First-principles data

When a neutral Ni vacancy (5-fold site) in Ni4GeSi (P4mm) (24-atom cell) is calculated with TM, the average DOS within approximately ±0.4 eV of the Fermi level is 0.326 states/eV per atom.